When the reaction Rh(acac)(CO)2* → Rh(acac)(CO)* + CO* on Rh(111) precovered with 10.2 O per nm² (1.57 nm² cell, acac: acetylacetonate) is calculated with harmonic transition-state theory on r2SCAN+rVV10//rev-vdW-DF2 (remark: the same calculation in rev-vdW-DF2 missed its lab check on clean surfaces' barriers; any barrier to entering the layer is left out; DFT didn't follow the whole path; the slab's lower magnetic state isn't used; may be too fast, as any rise to the separated fragments isn't counted), the log10 of the reactive uptake coefficient at 300 °C, excluding site blocking by the layer is 0.0.